DFT results

* RbY₂F₇ (rubidium yttrium fluoride) (Cmmm): r²SCAN ρ 3.82 g/cm³, energy above the lowest-energy combination of other phases 29 meV/atom, cohesive energy 5.70 eV per atom
* Ca₂H₄F₁₃As (P4₃22): r²SCAN ρ 3.02 g/cm³, energy above the lowest-energy combination of other phases -2 meV/atom, cohesive energy 4.04 eV per atom
* InBa₂O₃Cl (P4/nmm): r²SCAN ρ 5.80 g/cm³, energy above the lowest-energy combination of other phases -32 meV/atom, cohesive energy 4.91 eV per atom
* SrGaH₅ (strontium gallium hydride) (P2₁): r²SCAN ρ 3.66 g/cm³, energy above the lowest-energy combination of other phases 76 meV/atom, cohesive energy 2.58 eV per atom
* CsNaCo₄As₄ (cesium sodium cobalt arsenide) (P4/mmm): r²SCAN ρ 6.01 g/cm³, energy above the lowest-energy combination of other phases 0 meV/atom, cohesive energy 3.55 eV per atom, Fermi-level density of states 0.35 per eV per atom
* RbBiW₂O₈ (rubidium bismuth tungsten oxide) (C2/c): r²SCAN+rVV10 ρ 7.95 g/cm³, energy above the lowest-energy combination of other phases -18 meV/atom, cohesive energy 5.82 eV per atom
* CaNiF6 (R-3): r²SCAN+U ρ 3.46 g/cm³, energy above the lowest-energy combination of other phases -63 meV/atom
* SnInTeI (Pmn2₁): vdW-DF3-opt2 ρ 5.98 g/cm³, energy above the lowest-energy combination of other phases 19 meV/atom